First-principles data

SnHgSeTe (R3m) | DFT (LDA) | volume 26.1 Å³/atom
Nb2GaC (R-3m) | r2SCAN-L | volume 14.7 Å³/atom
BiTiZr2 (Cmcm) | SOGGA11 (remark: doubtful: it relaxed to a cell whose proportions differ from the given one's by over 8%) | volume 23.1 Å³/atom
ordered RbTe0.75Se0.25 (Pm), (001)-plane biaxial strain: -3% | DFT-HSE06 | volume 38.2 Å³/atom
Li4HF3 (Pm-3m), -1.5% uniaxial deformation along [111] | DFT (LDA) | volume 7.6 Å³/atom
TaTiW2 (P4/mmm) | PET-OMat-S (machine-learned potential) | volume 16.6 Å³/atom
C4H6N2Te2Ge (Pmmn), 4 GPa | rVV10 | volume 12.9 Å³/atom
ZnPt2Fe (P4/mmm), (001)-plane biaxial strain: +1.2% | DFT-r2SCAN | volume 14.3 Å³/atom